Crystal & Symmetry & Theory & Remark & TlCu$_3$Se$_2$–TlCu$_3$S$_2$ mixing energy (C2/m endmembers as reference) [meV atom⁻¹] \\
\hline
TlCu3SeS & C2/m & DFT (PBEsol) & doubtful: the cell and its end members may not have kept one structure & 5.853 \\